Simulation summary

crystal  space group  system  functional  decomposition energy per N2 released [eV per molecule]  weight fraction released as N2 in the first step [%]
Cr3TiN4  Pm-3m  species: N2  r²SCAN  3.43  16.2